formula  symmetry  system  method  remark  result
BaSrTiSnO6  F-43m, #216  -  mBJ  doubtful  hole mass (harmonic mean over directions) 1.319 m_e
Nb3Rh  Pm-3n, #223  -  rMS-RPBEl  -  density of states within about 0.4 eV of the Fermi level 0.868 states/eV per atom
Mn2Fe2Co  Cm, #8  -  PBEsol  -  density of states within about 0.4 eV of the Fermi level 1.517 states/eV per atom
Sc5CoAg4  P4/mmm, #123  (110) face, slab thickness = 4.6 Å  r²SCAN  -  density of states within about 0.2 eV of the Fermi level 0.870 states/eV per atom; largest spin moment on one atom 1.272 μB